Computed values

formula & symmetry & case & functional & result \\
\hline
monoclinic CuNi & C2/m, monoclinic & -2.4% [010] uniaxial strain & EAM (force field) & E(ε) − E(0) 4.696 meV atom⁻¹; uniaxial stress (tension positive) -5.731 GPa \\
niccolite (nickel arsenide) & - & -2.4% biaxial strain parallel to (0001), zero out-of-plane strain & SevenNet-0 (machine-learned potential) & E(ε) − E(0) 16.98 meV atom⁻¹; mean biaxial stress (tension positive) -8.420 GPa \\